First-principles data

Ta4NiP [P4/mcc]
functional: DFT-r2SCAN
shear elastic modulus: 124 GPa
Young modulus: 316 GPa

Nb7B6C3 [Cmmm]
functional: DFT-PBE
formation energy per atom: -0.71 eV/atom

monoclinic Sr4PbO5 [No. 12]
functional: DFT-HSE06
theoretical energy band gap: 3.88 eV

triclinic CaWMoO7 [No. 1]
functional: DFT-HSE06
theoretical energy band gap: 3.17 eV

monoclinic aluminum metaborate [No. 5]
functional: AFQMC on cohesion (against r2SCAN)
AFQMC correction to the cohesive energy: -0.07 eV/atom

monoclinic CuMnInTe3 [No. 9]
functional: DFT-r2SCAN
formation energy per atom: -0.42 eV/atom

tetragonal BaCo2P2 [No. 139]
functional: DFT-r2SCAN
remark: the magnetic order is undecided
net magnetization: 0.21 μB per atom

cubic thallium cobalt trichloride [No. 221]
functional: r2SCAN+rVV10
formation energy per atom: -1.10 eV/atom